We ran r²SCAN on CsMgSb (space group P63/mmc) and found that its electronic permittivity by r2SCAN is 6.55.
When sulvanite Cu₃VS₄ (space group P4̄3m, cubic) is calculated with r²SCAN, the electronic permittivity by r2SCAN is 7.00.
We ran r²SCAN on Li₂TiS₃ (space group Fddd, orthorhombic) and found that its electronic permittivity by r2SCAN is 9.25.
When sulvanite-type Cu₃NbSe₄ is calculated with r²SCAN, the electronic permittivity by r2SCAN is 7.19.
We ran r²SCAN on NaI (space group Fm3̄m, cubic) and found that its electronic permittivity by r2SCAN is 3.21. In the lab, it shows an electronic permittivity of 3 (rock-salt).
When KCl₃ (space group Pnma, orthorhombic) is calculated with r²SCAN, the electronic permittivity by r2SCAN is 3.21.
When LiBrCl2 (space group C2/m) is calculated with r²SCAN, the electronic permittivity by r2SCAN is 4.09.
When NaAcPo₂ (space group R3̄m, rhombohedral) is calculated with r²SCAN, the electronic permittivity by r2SCAN is 6.77.
When Cs₂Se₃ (space group Cmc2₁, orthorhombic) is calculated with r²SCAN, the electronic permittivity by r2SCAN is 4.76.
We ran r²SCAN on LiGaGeS4 (space group I-4) and found that its electronic permittivity by r2SCAN is 4.92.
When Pb3IF5 (space group P4/nmm) is calculated with r²SCAN, the electronic permittivity by r2SCAN is 4.15.
We ran r²SCAN on NaNbS₃ (space group R3c, rhombohedral) and found that its electronic permittivity by r2SCAN is 10.63.
When La2Sn2O7 (space group Fd-3m) is calculated with r²SCAN, the electronic permittivity by r2SCAN is 4.19.
We ran r²SCAN on Y2Se2S (space group Cmcm) and found that its electronic permittivity by r2SCAN is 7.39.
We ran r²SCAN on Dion–Jacobson layered perovskite CsBa₂Nb₃O₁₀ and found that its electronic permittivity by r2SCAN is 4.40.
We ran r²SCAN on CdCN2 (space group R-3m) and found that its electronic permittivity by r2SCAN is 4.16.